Calculated properties

When tetragonal Al5N4As (No. 82) is calculated with PET-MAD-S 1.6+D3(BJ) (machine-learned potential), the elastic stiffness constant C44 is 144.8 GPa, the VRH Poisson's ratio is 0.253, the HV (empirical estimate) is 15.20 GPa, the polycrystalline longitudinal elastic wave velocity vl is 9.174 km s⁻¹, the transverse acoustic velocity vT in polycrystalline form is 5.275 km s⁻¹ and the Debye temperature derived from elastic moduli is 757.6 K. We ran r2SCAN meta-GGA on cubic Zn2AgAu (No. 225) and found that its elastic stiffness constant C44 is 60.27 GPa and its VRH Poisson's ratio is 0.401.